Calculated properties

mBEEF run on tetragonal ordered KLiSe₀.₅Te₀.₅ in P4mm, No. 99, -1.2% uniaxial strain along [110] finished: calculated E_g^dir = 3.343 eV
DFT-HSE06 run on titanite-type CaGe₂O₅ in C2/c, No. 15, -2% biaxial strain in the (001) plane finished: calculated E_g^dir = 4.880 eV
DFT-HSE06 run on In2AlP2As in I-4m2, at 3 GPa finished: calculated E_g^dir = 1.978 eV
revM06 run on rhombohedral MgTiN₂ in R3̄m, No. 166, +2% biaxial strain in the (0001) plane finished: calculated E_g^dir = 4.347 eV
MN12-SX run on trigonal Ca₂MgSe₃ in P3̄m1, No. 164 finished: calculated E_g^dir = 4.130 eV
DFT (LDA) run on tetragonal MgPb₂S₂Se in I4/mmm, No. 139, at 4 GPa finished: calculated E_g^dir = 0.876 eV
DFT-HSE06 run on rhombohedral Cd₄Hg₃S₆Se in R3m, No. 160, at 2 GPa finished: calculated E_g^dir = 0.707 eV
PBEsol+SOC run on orthorhombic Ba₂SrS₃ in Immm, No. 71 finished: calculated E_g^dir = 2.208 eV